## amorphous In-Ga-Zn oxide (In:Ga:Zn = 2:1:2), In atom (bonded to 5 O; 3.98 Å from the defect) at an O vacancy (charge 0; the missing O was bonded to 3 In; nearest metals In at 1.8 Å, In at 1.9 Å, In at 2.5 Å, In at 3.2 Å and Zn at 3.5 Å)
DFT (r2SCAN) results
remark: not checked against measurements; a learned potential made the glass; with the core hole its sign may differ
initial-state In 1s core-level binding energy shift relative to the In average in the defect-free film: 0.16 eV
In 1s binding energy shift without final-state effects, relative to the same atom in the absence of the defect: -0.13 eV

## trigonal V2N (divanadium nitride) (P-31m), Ru_V, rich limits set by the pure elements or spontaneous vacancies, ignoring other compounds
RPBE on r2SCAN geometries results
remark: not checked against measurements
Ru impurity formation energy in the V-rich limit, referenced to bulk Ru: 1.95 eV
Ru impurity formation energy in the N-rich limit, referenced to bulk Ru: 0.68 eV